Computed values

HSE06 run on Na7LiO4 (Imm2) finished: mean Na–neighbor distance (3 nearest neighbors) = 2.275 Å